compound, case, functional, result
gaseous MgH, name: magnesium monohydride, ωB97X-D3(BJ), Mg-H distance 1.734 Å
gaseous MgH(NH2)⁺, "doublet, cation of: amidohydridomagnesium", ωB97X-D3(BJ), Mg-H distance (center to ligand) 1.654 Å; Mg-N distance 2.121 Å; H-Mg-N angle 180 degrees
gaseous MgH(vinyl), name: hydrido(vinyl)magnesium, ωB97X-D3(BJ), Mg-H distance (center to ligand) 1.701 Å; Mg-C distance (center to ligand) 2.069 Å; C-Mg-H angle 178 degrees